At the rev-vdW-DF2 level, atomic O adsorbed on Ru(0001) precovered with 1.3 hfac per nm² (1.59 nm² cell, hfac: hexafluoroacetylacetonate) shows a total net Bader charge summed over the adsorbate atoms of -0.86 e, a change in surface work function after adsorption of 0.05 eV and a highest harmonic wavenumber of the adsorbate of 477 cm⁻¹.
At the rev-vdW-DF2 level, W(CH$_{3}$)$_{6}$ on the Si-terminated tetragonal WSi$_{2}$(112) surface at an initial W coverage of 18.5 atoms/nm² (periodic surface cell of 1.24 square nanometres) (remark: an adsorbed state may be short-lived; it may split as it lands; the layer is metastable) shows a total net Bader charge summed over the adsorbate atoms of -1.37 e, a change in surface work function after adsorption of -0.24 eV and a highest harmonic wavenumber of the adsorbate of 3061 cm⁻¹.
According to r²SCAN+rVV10, GaN(0001) with three F for every four top Ga atoms and adsorbed OH (molecular adsorption, coverage 0.95 nm⁻²) (remark: a self-trapped state could be lower; the gap nearly closes, so it's sensitive to the cell and method; the slab has an unscreened polarization field; a bond of the surface opens) has a q$_{ads}$ (Bader, net) of -0.65 e, an E$_{vac}$(after adsorption) − E$_{vac}$(before adsorption) of -0.85 eV and an absolute Hirshfeld spin moment of the adsorbate of 0.00 Bohr magnetons.
At the rev-vdW-DF2 level, Ir(CH$_{2}$CHCHCH$_{2}$) adsorbed on the Ir(100) surface shows a total net Bader charge summed over the adsorbate atoms of -0.02 e, an adsorption-induced work function shift Δφ for a surface area of 1.19 nm² per adsorbate of -0.92 eV and a highest harmonic wavenumber of the adsorbate of 3081 cm⁻¹.
According to rev-vdW-DF2, AlH(iPr-amd) adsorbed on Al/Cu-terminated η2-CuAl(001) (axes b < c < a) (iPr-amd: N,N'-diisopropylacetamidinate) has a total net Bader charge summed over the adsorbate atoms of -1.06 e, an adsorption-induced work function shift Δφ for a surface area of 1.48 nm² per adsorbate of -0.52 eV and a highest harmonic wavenumber of the adsorbate of 3029 cm⁻¹.
At the rev-vdW-DF2 level, CO adsorbed on Mo(321) precovered with 9.0 CO per nm² (1.11 nm² cell) (remark: the surface itself rearranges; the layer rearranges into a lower form than its reference; the search may have missed a lower arrangement of the layer) shows a total net Bader charge summed over the adsorbate atoms of -1.61 e, a change in surface work function after adsorption of 0.11 eV and a highest harmonic wavenumber of the adsorbate of 709 cm⁻¹.
At the r²SCAN+rVV10 level, SiH$_{2}$I$_{2}$ adsorbed on hydroxylated β-Ga$_{2}$O$_{3}$(010) with 5.8 terminal OH and 5.8 bridging OH per nm² (molecular adsorption, coverage 0.73 nm⁻²) (remark: at best metastable, as a reacted form is lower in r2SCAN+rVV10) shows a q$_{ads}$ (Bader, net) of 0.05 e and an E$_{vac}$(after adsorption) − E$_{vac}$(before adsorption) of 0.03 eV.
According to rev-vdW-DF2, NbBr$_{5}$/NbSi$_{2}$(10$\bar{1}$2) (Si-terminated, Si precoverage 13.7 nm⁻²) (periodic surface cell of 1.53 square nanometres) (remark: the surface itself rearranges; the layer has a lower arrangement that the search missed) has a total net Bader charge summed over the adsorbate atoms of -1.18 e, a change in surface work function after adsorption of 0.57 eV and a highest harmonic wavenumber of the adsorbate of 248 cm⁻¹.
At the r²SCAN+rVV10 level, MoCl$_{5}$ on an isolated monolayer of WS$_{2}$ (molecular adsorption, coverage 0.72 nm⁻²) (remark: the gap nearly closes, so it's sensitive to the cell and method) shows a q$_{ads}$ (Bader, net) of -0.08 e, an E$_{vac}$(after adsorption) − E$_{vac}$(before adsorption) of 0.07 eV and an absolute Hirshfeld spin moment of the adsorbate of 1.04 Bohr magnetons.
At the rev-vdW-DF2 level, AlI$_{3}$ on Al$_{3}$Ta(110) with Al termination and an Cl precoverage of 8.6 per nm² (periodic surface cell of 1.4 square nanometres) (remark: the surface itself rearranges; the layer rearranges into a lower form than its reference; the layer has a lower arrangement that the search missed; may include a further rebuilding of the surface) shows a total net Bader charge summed over the adsorbate atoms of 0.06 e, a change in surface work function after adsorption of 0.79 eV and a highest harmonic wavenumber of the adsorbate of 372 cm⁻¹.
At the rev-vdW-DF2 level, AlHF on Al/Ru-terminated RuAl(110) shows a total net Bader charge summed over the adsorbate atoms of 0.72 e, an adsorption-induced work function shift Δφ for a surface area of 1.01 nm² per adsorbate of 0.51 eV and a highest harmonic wavenumber of the adsorbate of 1759 cm⁻¹.
At the r²SCAN+rVV10 level, atomic N on mono-H-terminated Ge(111) (θ = 0.80 nm⁻²) (remark: at best metastable, as a reacted form is lower in r2SCAN+rVV10; a bond of the surface opens) shows a q$_{ads}$ (Bader, net) of -1.19 e, an E$_{vac}$(after adsorption) − E$_{vac}$(before adsorption) of 0.19 eV and an absolute Hirshfeld spin moment of the adsorbate of 0.61 Bohr magnetons.
According to r²SCAN+rVV10, SiMe3Cl adsorbed on bare zinc-blende ZnS(110) (coverage 0.82 per nm², intact) has a q$_{ads}$ (Bader, net) of 0.05 e and an E$_{vac}$(after adsorption) − E$_{vac}$(before adsorption) of -0.93 eV.
At the rev-vdW-DF2 level, Al(C$_{2}$H$_{5}$)$_{3}$ on γ-TiAl(110), Al-terminated, precovered with I (6.6 nm⁻²) (periodic surface cell of 1.37 square nanometres) (remark: the surface itself rearranges; may include a further rebuilding of the surface) shows a total net Bader charge summed over the adsorbate atoms of -0.06 e, a change in surface work function after adsorption of 0.21 eV and a highest harmonic wavenumber of the adsorbate of 2980 cm⁻¹.
At the rev-vdW-DF2 level, CH3CCH adsorbed on Al/Ni-terminated NiAl(110) precovered with 5.3 Al(CH3) per nm² (0.94 nm² cell) shows a total net Bader charge summed over the adsorbate atoms of -1.55 e, a change in surface work function after adsorption of -0.21 eV and a highest harmonic wavenumber of the adsorbate of 3002 cm⁻¹.
According to rev-vdW-DF2, SiHCl3 adsorbed on Si-terminated tetragonal MoSi2(112) precovered with 3.6 (Cp) per nm² (periodic surface cell of 1.65 square nanometres) (remark: the search may have missed a lower arrangement of the layer) has a total net Bader charge summed over the adsorbate atoms of -0.01 e, a change in surface work function after adsorption of 0.13 eV and a highest harmonic wavenumber of the adsorbate of 2227 cm⁻¹.
At the rev-vdW-DF2 level, CH adsorbed on the Rh(100) surface shows a total net Bader charge summed over the adsorbate atoms of -0.40 e, an adsorption-induced work function shift Δφ for a surface area of 1.16 nm² per adsorbate of -0.11 eV and a highest harmonic wavenumber of the adsorbate of 2880 cm⁻¹.
At the rev-vdW-DF2 level, MoO2Cl2 adsorbed on Si-terminated Mo3Si(110) precovered with 7.4 CH3 per nm² (1.35 nm² cell) (remark: the surface itself rearranges; the layer rearranges into a higher form than its reference, and a lower one may exist; the layer has a lower arrangement that the search missed) shows a total net Bader charge summed over the adsorbate atoms of -2.75 e, a change in surface work function after adsorption of 0.44 eV and a highest harmonic wavenumber of the adsorbate of 614 cm⁻¹.
According to rev-vdW-DF2, CH3 adsorbed on Ru/Si-terminated CsCl-type RuSi(110) precovered with 6.2 CO per nm² (periodic surface cell of 0.97 square nanometres) (remark: the surface itself rearranges) has a total net Bader charge summed over the adsorbate atoms of -0.62 e, a change in surface work function after adsorption of -0.09 eV and a highest harmonic wavenumber of the adsorbate of 3046 cm⁻¹.
According to rev-vdW-DF2, CCHCC on Si-terminated HfSi(210) (b < c < a setting) has a total net Bader charge summed over the adsorbate atoms of -2.98 e, an adsorption-induced work function shift Δφ for a surface area of 1.07 nm² per adsorbate of 0.23 eV and a highest harmonic wavenumber of the adsorbate of 2975 cm⁻¹.
At the rev-vdW-DF2 level, CF adsorbed on the Pt(111) surface shows a total net Bader charge summed over the adsorbate atoms of -0.16 e, an adsorption-induced work function shift Δφ for a surface area of 1.29 nm² per adsorbate of -0.01 eV and a highest harmonic wavenumber of the adsorbate of 1127 cm⁻¹.
At the rev-vdW-DF2 level, CH3CHCH2 adsorbed on Si-terminated IrSi(011) (axes b < a < c) precovered with 5.1 Cl per nm² (1.57 nm² cell) shows a total net Bader charge summed over the adsorbate atoms of -0.60 e, a change in surface work function after adsorption of -0.27 eV and a highest harmonic wavenumber of the adsorbate of 3026 cm⁻¹.